Calculated properties

Compound  Symmetry  Functional  Result
AuPdRhTi  Pmmm  r2SCAN  permittivity at 633 nm (ε1) 9.1; permittivity at 633 nm (ε2) 52
Mn3CrSe6  R-3  r2SCAN  site moments (Cr) 3.22 μB; site moments (Se) -0.14 μB
HfAg3Y3Te8  R-3m  r2SCAN+rVV10  electron density of states mass 0.91 m_e; effective density of conduction states at 300 K 2.2e+19 per cm³; distance to the next conduction band 0.00 eV; hole mass 0.31 m_e; hole density of states mass 0.67 m_e; effective density of valence states at 300 K 1.4e+19 per cm³
Sn2PtRhSr  P4/nmm  r2SCAN  mean Bader charge (Sr) 1.44 e; mean Bader charge (Rh) -0.78 e; mean Bader charge (Pt) -1.47 e; mean Bader charge (Sn) 0.40 e
ScCu2Te3  C2/m  r2SCAN+rVV10  states at the Fermi level per eV per atom of its element (Cu 3d) 0.23; states at the Fermi level per eV per atom of its element (Sc 3d) 0.25; states at the Fermi level per eV per atom of its element (Te 5s) 0.008; states at the Fermi level per eV per atom of its element (Te 5p) 0.48
FeCu2F6  P21/c  r2SCAN+U  volume 12.2 Å³ per atom
EuKRb2F6  P21/c  r2SCAN  energy of formation -3.37 eV per atom
Sn5PTe4  Imm2  r2SCAN+rVV10  resistivity times mean free path along worst axis 30.8 ×10⁻¹⁶ Ω m²
WC-type chromium monocarbide  -  r2SCAN  mean Bader charge (Cr) 1.21 e; mean Bader charge (C) -1.21 e
Ga3InTe4  P63mc  r2SCAN+rVV10  hole mass (in the ab plane) 1.0 m_e; hole mass (along c) 0.12 m_e
MnPtGe  Pnma  r2SCAN  states at the Fermi level per eV per atom of its element (Mn 3d) 0.20; states at the Fermi level per eV per atom of its element (Pt 5d) 0.17; states at the Fermi level per eV per atom of its element (Ge 4s) 0.040; states at the Fermi level per eV per atom of its element (Ge 4p) 0.30
Ac3YTl4Te8  R-3m  r2SCAN+rVV10  field gradient Vzz (Y) -0.24 ×10²¹ V/m²; field gradient's asymmetry (Y) 0.00; field gradient Vzz (Ac) 5.24 ×10²¹ V/m²; field gradient's asymmetry (Ac) 0.31
caesium hexafluorobismuthate (CsBiF6)  R-3  r2SCAN  electrons per atom (filled shells, Cs 5p) 6.0; band centre from the valence band top (filled shells, Cs 5p) -3.06 eV; electrons per atom (filled shells, Bi 6s) 0.9; band centre from the valence band top (filled shells, Bi 6s) -7.26 eV; electrons per atom (filled shells, Bi 6p) 0.8; band centre from the valence band top (filled shells, Bi 6p) -2.74 eV
ZnRh5V4  P4/mmm  r2SCAN  states at the Fermi level per eV per atom of its element (V 3d) 1.07; states at the Fermi level per eV per atom of its element (Rh 4d) 0.36; states at the Fermi level per eV per atom of its element (Zn 3d) 0.012
Ti2Sc2Ge2N  I4/mmm  r2SCAN  energy of formation -1.18 eV per atom
Pd3Cu3Au2  Pmmm  r2SCAN  shear modulus 46.8 GPa; Young's modulus 128 GPa; Poisson ratio 0.37; density 13.1 g/cm³; hydrostatic bulk modulus 168 GPa; universal anisotropy index 1.3
Al3Ca6Si8N18  P1  r2SCAN  energy above hull 87 meV/atom; cohesive energy 5.57 eV/atom; density 3.20 g/cm³
BiHgCaNa  F-43m  r2SCAN+rVV10 shifted to the HSE06 gap  refractive index at long wavelengths 5.33; electronic permittivity 28.4; refractive index at 589 nm 2.61; onset of direct absorption at 1 per μm 0.56 eV; theoretical onset above band gap 0.25 eV; onset of direct absorption at 10 per μm 0.98 eV
La4Au3Sn  Pmm2  r2SCAN  states at the Fermi level per eV per atom of its element (La 5d) 1.08; states at the Fermi level per eV per atom of its element (La 4f) 0.11; states at the Fermi level per eV per atom of its element (Au 5d) 0.067; states at the Fermi level per eV per atom of its element (Sn 5s) 0.025; states at the Fermi level per eV per atom of its element (Sn 5p) 0.44
Sn3In2Cl8  C2/m  r2SCAN+rVV10  electrons per atom (filled shells, Cl 3p) 5.4; band centre from the valence band top (filled shells, Cl 3p) -3.08 eV
AlCo8Y3  R3m  r2SCAN  volume 14.8 Å³ per atom
IrRhCsSb2  I-4m2  r2SCAN+rVV10  electrons per atom (filled shells, Sb 5s) 1.7; band centre from the Fermi level (filled shells, Sb 5s) -10.07 eV; electrons per atom (filled shells, Sb 5p) 3.5; band centre from the Fermi level (filled shells, Sb 5p) -3.72 eV
RbV2IO8  C2/m  HSE06  theoretical least direct gap 2.96 eV; theoretical band gap with spin-orbit coupling 2.45 eV; theoretical least direct gap with spin-orbit coupling 2.86 eV
Sr2H3Cl  P-3m1  HSE06  theoretical least direct gap 3.03 eV; theoretical band gap with spin-orbit coupling 2.98 eV
TbBiNi2O6  R3  r2SCAN+U shifted to the HSE06 gap  refractive index at 589 nm (across c) 2.42; refractive index at 589 nm (along c) 2.29
AlWFe2  Fm-3m  r2SCAN  mean Bader basin volume (Fe) 14.1 Å³; mean Bader basin volume (W) 16.6 Å³; mean Bader basin volume (Al) 6.2 Å³
Au8V  I4/mmm  r2SCAN  energy of formation -0.02 eV per atom
Sn2Y4K2S11  P4/ncc  r2SCAN+rVV10  distance to the next valence band 0.00 eV
PuCe3La2N6  C2/m  r2SCAN  nearest neighbours (Ce–N) 2.47 Å; nearest neighbours (Pu–N) 2.51 Å; nearest neighbours (La–N) 2.64 Å
CeScSb  I4/mmm  r2SCAN+rVV10  energy of formation -0.96 eV per atom
GaRuLa4  C2/c  r2SCAN  net moment 0.18 μB per atom
YBiFe6B8O24  P2  r2SCAN+U  theoretical band gap 2.58 eV